Task: estimate the r²SCAN result for RhIr2Pt intermetallic (space group P4mm).
Answer: shortest Ir–Ir bond length 2.67 Å, nearest-neighbour Rh–Ir distance 2.69 Å and shortest Pt–Pt bond length 2.72 Å

Q: What does r²SCAN give for SrRuIrGa2 intermetallic (space group I-4m2)?
A: The nearest-neighbour Ir–Ga distance is 2.47 Å, the nearest-neighbour Ru–Ga distance is 2.47 Å and the nearest-neighbour Sr–Ga distance is 3.33 Å.

Task: estimate the r²SCAN result for Fe4NiRh (space group C2/m).
Answer: shortest Fe–Fe bond length 2.47 Å, nearest-neighbour Fe–Ni distance 2.50 Å and nearest-neighbour Fe–Rh distance 2.55 Å

Q: What does r²SCAN give for RbMn5Se8 (space group C2/m)?
A: The nearest-neighbour Mn–Se distance is 2.52 Å and the nearest-neighbour Rb–Se distance is 3.55 Å.

Task: estimate the r2SCAN+U result for Cs3Rb2VF9 (space group P-1).
Answer: nearest-neighbour V–F distance 1.84 Å, nearest-neighbour Rb–F distance 2.63 Å and nearest-neighbour Cs–F distance 2.85 Å

Q: What does r2SCAN+rVV10 give for TiTeSe (space group C2/m)?
A: The nearest-neighbour Ti–Se distance is 2.53 Å and the nearest-neighbour Ti–Te distance is 2.78 Å.

Task: estimate the r2SCAN+rVV10 result for N4I (space group Pna21).
Answer: shortest N–N bond length 1.09 Å and shortest I–I bond length 2.92 Å

Task: estimate the r2SCAN+rVV10 result for the rubidium gold oxide Rb3AuO (space group P63/mmc).
Answer: nearest-neighbour Rb–O distance 2.65 Å and nearest-neighbour Rb–Au distance 3.66 Å

Q: What does r2SCAN+rVV10 give for C10H10K2O8S2 (space group P21/c)?
A: The nearest-neighbour H–O distance is 0.97 Å, the nearest-neighbour H–C distance is 1.08 Å, the shortest C–C bond length is 1.37 Å, the nearest-neighbour O–S distance is 1.46 Å and the nearest-neighbour K–O distance is 2.63 Å.

Task: estimate the r²SCAN result for the strontium palladium phosphide SrPdP (space group Pmc21).
Answer: nearest-neighbour Pd–P distance 2.30 Å, nearest-neighbour Sr–P distance 3.13 Å and nearest-neighbour Sr–Pd distance 3.15 Å

Q: What does r2SCAN+rVV10 give for Ca6AsN2I3 (space group C2/m)?
A: The nearest-neighbour Ca–N distance is 2.51 Å, the nearest-neighbour Ca–As distance is 2.84 Å and the nearest-neighbour Ca–I distance is 3.15 Å.

Q: What does r²SCAN give for the potassium osmium fluoride KOsF6 (space group R-3)?
A: The nearest-neighbour Os–F distance is 1.89 Å and the nearest-neighbour K–F distance is 2.85 Å.